- LiSbO2 (space group P4mm), +1.6% uniaxial strain along [110]: vdW-DF-cx (remark: doubtful: it relaxed to a cell whose proportions differ from the given one's by over 8%) min. optical phonon freq. at Γ (imag. as negative) 226.8 cm⁻¹
- byströmite (MgSb$_2$O$_6$), biaxially strained by +1.5% in the (001) plane: PBE a-axis lattice constant 4.798 Å, lattice constant c 9.304 Å, calculated density 5.640 g/cc, ⟨d$_{NN}$⟩ 2.019 Å, smallest first-neighbour distance of antimony 2.006 Å, maximum distance from Sb to its first-shell neighbors 2.050 Å [experiment: unstrained MgSb2O6 (bystromite, P42/mnm): a = 4.68, c = 9.21 Å (natural mineral), density = 5.7 g/cm³ (natural mineral)]